Simulation summary

At the DFT (r2SCAN) level, intermetallic YTiRh2 [P4/mmm] shows a mean Bader charge (Y) of 1.54 e, a mean Bader charge (Ti) of 1.50 e and a mean Bader charge (Rh) of -1.52 e.

According to r2SCAN+rVV10, the barium chromium selenide BaCr2Se4 [Pmmn] has a mean Bader charge (Ba) of 1.46 e, a mean Bader charge (Cr) of 1.28 e and a mean Bader charge (Se) of -1.00 e.

According to DFT (r2SCAN), K2TlNbO4 [Fmm2] has a mean Bader charge (K) of 0.85 e, a mean Bader charge (Tl) of 0.71 e, a mean Bader charge (Nb) of 2.62 e and a mean Bader charge (O) of -1.26 e.

At the DFT (r2SCAN) level, the lanthanum magnesium silicide LaMg2Si2 [I4/mmm] shows a mean Bader charge (La) of 1.39 e, a mean Bader charge (Mg) of 1.50 e and a mean Bader charge (Si) of -2.20 e.